DFT results

[r2SCAN-D4//ωB97X-D3(BJ)] gaseous BHBr2, name: dibromoborane: adiabatic ionization energy = 10.33 eV
[HSE] cubic CaF2, substitutional sodium impurity at the calcium site (remark: a lower state may be missing; the host's gap may be too narrow; not checked against measurements): transition level above valence band (+1/0) = 0.61 eV, transition level below conduction band (+1/0) = 8.83 eV, transition level above valence band (0/-1) = 1.24 eV, transition level below conduction band (0/-1) = 8.20 eV
[harmonic transition-state theory on optB88-vdW//rev-vdW-DF2] the reaction WO(C2H5)Cl3* → WO(C2H4)Cl3* + H* on W(110) (remark: the same calculation in rev-vdW-DF2 missed its lab check on barriers; a bond is so stretched that an adsorbate may be little more than its pieces): log10 of the backward rate constant in s⁻¹ (300 °C, per site at unit coverages) = 0.7
[r²SCAN] GB diffusion of O in fcc Rh, Σ9 (221)[1-10] symmetric tilt boundary (remark: this method missed its lab check): segregation energy from its most stable site in bulk Rh (negative if bound) = -0.98 eV
[r2SCAN-D4//ωB97X-D3(BJ)] vapor-phase ZrCl2(NH2)2 splitting into neutral ZrCl2(NH2) and NH2 fragments (remark: not checked against measurements): bond dissociation energy at 0 K = 4.07 eV
[r2SCAN+rVV10] acetylacetone (enol) adsorbed on amorphous SiO2 with 4.1 F per nm², coverage 0.69 per nm², intact (remark: not checked against measurements; one small patch, and a learned potential made the glass; the surface is metastable, as it has a lower form): adsorption energy (negative if bound) = -0.78 eV
[ωB97M-V/C-PCM//B3LYP-D4] aqueous cleavage of the Si-O bond of Si(CH=CH2)(OH)2-OSiH3 (a cluster model of a low-k film or a silane's monolayer) by F⁻, 3 further explicit waters, etchant at 1 mol/L, associative path (remark: this method missed its lab check; the change with temperature is unreliable): log10 of the Eyring rate per bond in s⁻¹ (80 °C, 1 mol/L of etchant) = 2.7
[ωB97M-V//ωB97X-D3(BJ)] the gas-phase dissociation IrHCl3⁺ → IrHCl2 + Cl⁺ (remark: not checked against measurements): dissociation energy at 0 K = 6.05 eV
[harmonic transition-state theory on rev-vdW-DF2] MoO2Br2(ads) → MoOBr2(ads) + O(ads) on Mo(110) at a H precoverage of 10.7 nm⁻², 1.12 nm² cell (remark: this method missed its lab check on clean surfaces' barriers; the layer rearranges into a higher form than its reference, and a lower one may exist; may be too fast, as any rise to the separated fragments isn't counted): log10 of the reaction probability per collision from the gas (300 °C, if the layer doesn't block it) = 0.0
[PBE0-D3(BJ)] gaseous Sb(NEtMe)3: dipole moment = 0.26 D, HOMO energy = -5.73 eV, calculated HOMO-LUMO gap = 5.43 eV, zero-point energy = 868.6 kJ/mol, standard entropy at 298 K = 590 J/(mol K), harmonic wavenumber of the strongest infrared band = 1015 cm-1
[harmonic transition-state theory on optB88-vdW//rev-vdW-DF2] surface reaction Ti(C2H5)Br3_ads + H_ads → TiBr3_ads + C2H6_ads on Al-terminated Al3Ti(110) (remark: the same calculation in rev-vdW-DF2 missed its lab check on barriers): log10 of the forward rate constant in s⁻¹ (200 °C, per site at unit coverages) = 4.8, log10 of the forward rate constant in s⁻¹ (300 °C, per site at unit coverages) = 6.4, log10 of the forward rate constant in s⁻¹ (400 °C, per site at unit coverages) = 7.5
[HSE] zinc-blende GaAs (space group F-43m), interstitial W, in its lowest form at each charge: lowest principal value of the elastic dipole (positive if it expands the crystal) (charge +1, Fermi level at the valence band top) = 2.9 eV, middle principal value of the elastic dipole (positive if it expands the crystal) (charge +1, Fermi level at the valence band top) = 2.9 eV, highest principal value of the elastic dipole (positive if it expands the crystal) (charge +1, Fermi level at the valence band top) = 5.6 eV
[DLPNO-CCSD(T)/CBS//B3LYP-D4 plus ωB97M-V/SMD solvation] Si–Ge bond oxidation in SiH2(GeH3)-GeH3 (SiGe cluster model) by aqueous H2O2, 3 further explicit waters, etchant at 1 mol/L, an alternative to the lowest path found, one-step oxidation (remark: this method missed its lab check; ωB97M-V's barriers for Ge and SiGe are far above those from measured etch rates): Gibbs energy barrier at 25 °C (largest rise from the reactants or any minimum reached first) = 141.1 kJ/mol
[ωB97M-V/SMD//B3LYP-D4] aqueous cleavage of the Si-O bond of Si(CH(CH3)2)(OH)2-OSiH3 (a cluster model of a low-k film or a silane's monolayer) by HF2⁻, 3 further explicit waters, etchant at 1 mol/L, associative path (remark: this method missed its lab check): Gibbs energy barrier at 25 °C (largest rise from the reactants or any minimum reached first) = 62.4 kJ/mol, log10 of the Eyring rate per bond in s⁻¹ (25 °C, 1 mol/L of etchant) = 1.9, log10 of the second-order Eyring rate constant per bond in L mol⁻¹ s⁻¹ (25 °C, dilute limit) = 1.9
[LAK on r2SCAN geometries] amorphous In-Ga-Zn oxide (In:Ga:Zn = 2:3:1), In atom (bonded to 6 O; 3.72 Å from the defect) at an O vacancy (charge +2; the missing O was bonded to 2 Ga and 1 Zn; nearest metals Zn at 1.6 Å, Ga at 2.4 Å, Ga at 2.7 Å, Zn at 3.5 Å and Ga at 3.5 Å) (remark: such values missed their lab check, which had only other elements; a learned potential made the glass): quadrupole coupling C_Q of ¹¹⁵In = 173 MHz
[r2SCAN+rVV10] bare Cu(111), gain peak (mostly the N-C stretch of C bonded to two C and N) in the infrared difference spectrum (after less before, reacting groups only, field normal to the surface, 20 cm-1 line width) of the step aniline → NHPh* + H* (aniline dissociates at a bond to H), 0.9 nm² cell (remark: not checked against measurements; the product may have lower forms): infrared intensity gained (per cell, as that of one line of the same height) = 2.3 km/mol
[LC-ωPBE-D3(BJ)/SMD//B3LYP-D4] breaking of the Si-N bond of the SiN_x model cluster Si(NHSiH3)2F-NHSiH3 by the H3PO4/H3O⁺ pair in water, 3 further explicit waters, etchant at 1 mol/L, its parts already together, associative path (remark: this method missed its lab check): Gibbs energy of the reactant complex relative to the separated reactants (25 °C) = 7.0 kJ/mol, Gibbs energy of the first transition state relative to the separated reactants (Si-O forms, 25 °C) = 17.8 kJ/mol, Gibbs energy of the intermediate relative to the separated reactants (adduct, 25 °C) = -17.2 kJ/mol, Gibbs energy of the second transition state relative to the separated reactants (Si-N breaks, 25 °C) = 0.7 kJ/mol, Gibbs energy of the product complex relative to the separated reactants (25 °C) = -46.3 kJ/mol
[HSE06 on r2SCAN geometries] amorphous indium gallium zinc oxide with an atomic ratio of In:Ga:Zn = 1:3:6, O atom (bonded to 1 In, 2 Ga and 1 Zn; 2.83 Å from the defect) at interstitial H (charge -1; as H on metal; nearest metals Ga at 1.6 Å, Zn at 2.0 Å, Zn at 2.1 Å, Zn at 3.2 Å and Zn at 3.3 Å) (remark: such values missed their lab check; a learned potential made the glass; usually not the lowest form at this charge): quadrupole coupling C_Q of ¹⁷O = 3.26 MHz
[RPBE on r2SCAN+rVV10 geometries] a shorted capacitor of polar (Pca21) HfO2 (001) between Mo(110) electrodes, 8 cation planes thick, bcc Mo strained to fit the film, abrupt single-domain model, polarization counted from cubic fluorite (remark: the same calculation in HSE06 missed its lab check): electron barrier (interface that the polarization points away from) = 1.87 eV, electron barrier (interface that the polarization points toward) = 2.08 eV, hole barrier (interface that the polarization points away from) = 2.71 eV, hole barrier (interface that the polarization points toward) = 2.50 eV
[transition-state theory with Eckart tunneling on r2SCAN-D4//ωB97X-D3(BJ) (ωB97X-V for some structures)] gas-phase oxidative addition of Si2H6 to Mo(CO)5 to form Mo(SiH3)2(CO)5 (remark: the same calculation in ωB97M-V missed its lab check on rates; overstated, as the saddle lies below the reactants; may be far slower at low pressure): log10 of the rate constant in cm³ molecule⁻¹ s⁻¹ (100 °C, high-pressure limit) = -12.8, log10 of the rate constant in cm³ molecule⁻¹ s⁻¹ (200 °C, high-pressure limit) = -13.1, log10 of the rate constant in cm³ molecule⁻¹ s⁻¹ (300 °C, high-pressure limit) = -13.2, log10 of the rate constant in cm³ molecule⁻¹ s⁻¹ (400 °C, high-pressure limit) = -13.3
[r²SCAN] monoclinic HfO2 (space group P2_1/c), defect pair of a lithium interstitial defect and a substitutional aluminum impurity at the hafnium site, in its lowest form at each charge (remark: the supercell may bias an open shell's anisotropy; not checked against measurements): slope of the formation energy with tensile biaxial strain in the (001) plane (charge +1, Fermi level at the valence band top) = 136 meV/%, slope of the formation energy with tensile strain under uniaxial stress along [100] (charge +1, Fermi level at the valence band top) = 62 meV/%
[r2SCAN on r2SCAN+rVV10 geometries] bare Si(100), with buckled dimers (p(2×2)), B atom (in BCl2; bonded to 2 Cl, and to Si of the surface) of reacted BCl3 (split into BCl2 (on Si) and Cl (on Si)), coverage 0.85 per nm² (remark: other products may be lower): Bader charge of B (ground state) = 0.84 e
[RPBE] half-Heusler MgNiBi (space group F-43m) (remark: not checked against measurements): squared Drude plasma energy = 27.0 eV²
[r²SCAN] NiSi2 (space group Fm-3m), substitutional copper impurity at the nickel site (remark: not checked against measurements): relaxation volume = 5.2 Å³, slope of the formation energy with tensile biaxial strain in the (001) plane = -32 meV/%, slope of the formation energy with tensile strain under uniaxial stress along [100] = -10 meV/%